Computed values

tetragonal Cr5Ir (space group P4/mmm) was studied in MS2 (remark: doubtful), where its theoretical band gap equals 0.00 eV.
B20 CoSi was studied in OFR2, where its theoretical band gap equals 0.00 eV.
Within r²SCAN, tetragonal MgAg2SiTe4 (space group I-42m) is found to have a volume of 31.3 Å³/atom.
tetragonal MgZnS2 (space group P-4m2) (+0.75% (001) biaxial strain) was studied in PBEsol, where its energy relative to the unstrained cell equals 0.529 meV/atom and its mean in-plane stress, positive in tension equals 0.505 GPa.
VWTi2C4 (space group R-3m) was studied in LDA (VWN), where its density of states within about 0.2 eV of the Fermi level equals 0.392 states/eV per atom.
Within GW (G0W0 from PBEsol), triclinic C14H6Br2O2 (space group P-1) (at 2 GPa) is found to have a theoretical band gap of 2.64 eV.
Within PET-OMat-S (machine-learned potential), trigonal RuIr2Si2 (space group P-3m1) is found to have an elastic constant C44 of 105.0 GPa, a Poisson's ratio (Hill average) of 0.335, a longitudinal speed of sound in a polycrystal of 5.176 km/s, a transverse speed of sound in a polycrystal of 2.577 km/s and an elastic Debye temperature of 354.6 K.
Within WC, VPt (space group Pm-3m) (on the lattice of TiPt) is found to have a density of states within about 0.2 eV of the Fermi level of 1.804 states/eV per atom, a mean Fermi velocity of 2.873 10⁵ m/s, a spin polarisation near the Fermi level of 48.58 % and a largest spin moment on one atom of 1.644 μB.
ullmannite-type IrBiS (-3.6% uniaxial deformation along [001], cell otherwise fixed) was studied in r²SCAN (remark: doubtful), where its hole mass (harmonic mean over directions) equals 0.406 m_e.
orthorhombic Ti5C6 (space group Cmmm) was studied in PBEsol, where its formation energy equals -0.26 eV/atom.
Within r²SCAN, monoclinic Mg2P2O7 (space group P21/c) (lattice parameters set to Fe2P2O7 values) is found to have a mean distance to the nearest neighbour of 1.619 Å and a mean distance from the Mg site to its 6 nearest neighbours of 2.153 Å.
Within MACE-MPA-0 (machine-learned potential), triclinic Co3RuNi4Si4 (space group P-1) (+2% (100) biaxial strain) is found to have an energy relative to the unstrained cell of 8.661 meV/atom and a mean in-plane stress, positive in tension of 6.056 GPa.